At the r2SCAN meta-GGA level, Y3AgGa3Ge2 (No. 189) shows a volume of 20.4 Å³ per atom. At the r2SCAN meta-GGA level, MgHfNiPt (No. 216) shows a volume of 15.9 Å³ per atom. According to r2SCAN meta-GGA, UGe2 (Cmmm) has a volume of 21.2 Å³ per atom. At the r²SCAN+rVV10 level, Cs3PrPm2S6 (No. 12) shows a volume of 30.7 Å³ per atom. According to r2SCAN meta-GGA, Ni2Zn2Ge (No. 164) has a volume of 13.4 Å³ per atom. At the r²SCAN+rVV10 level, CsNaCeS3 (No. 11) shows a volume of 30.1 Å³ per atom. According to r2SCAN meta-GGA, ScMgAu2 (No. 225) has a volume of 18.4 Å³ per atom. At the r²SCAN+U level, Fe2Pt2O7 (Fd-3m) shows a volume of 10.4 Å³ per atom. At the r2SCAN meta-GGA level, RhPd2Pt5 (No. 69) shows a volume of 15.1 Å³ per atom. At the r2SCAN meta-GGA level, Cu4AgZn5 (No. 123) shows a volume of 13.1 Å³ per atom. According to r²SCAN+U, K5Ti3F14 (No. 128) has a volume of 15.8 Å³ per atom. At the r²SCAN+rVV10 level, KNa2TlCl4 (No. 10) shows a volume of 26.1 Å³ per atom. At the r²SCAN+rVV10 level, K4SiS4 (No. 137) shows a volume of 27.8 Å³ per atom. According to r2SCAN meta-GGA, FePdPt14 (No. 38) has a volume of 15.2 Å³ per atom. According to r2SCAN meta-GGA, Pd6Pt5Sn (No. 65) has a volume of 15.4 Å³ per atom. According to r2SCAN meta-GGA, ordered Na1.5Li0.5NpO3 (No. 2) has a volume of 13.7 Å³ per atom.